| Crystal | Case | Method | Remark | Isotropic ²⁹Si hyperfine coupling a [MHz] | Axial ²⁹Si hyperfine coupling b (A∥ = a + 2b) [MHz] |
|---|---|---|---|---|---|
| diamond cubic silicon | yttrium substitutional, charge 0, spin 1/2, about C1 symmetry, nucleus: Si with 4 Si at 2.35 to 2.36 Å, 5.33 Å from the atom with the most spin | DD-PBE0 on HSE06 geometries | sensitive to the k-mesh; the isotropic part lacks core polarization | -25.1 | -2.89 |